Calculated properties

| Compound | Space group | Case | Method | Result |
|---|---|---|---|---|
| monoclinic Zn₃Cd₂Se₂Te₃ | #8 | - | PET-MAD-S 1.6+D3(BJ) (machine-learned potential) | average volume per atom 28.1 Å³/atom |
| BaScAuTe3 | P21/m | (001) surface, 9.6 Å film | HSEsol | computed minimum direct energy gap 1.378 eV |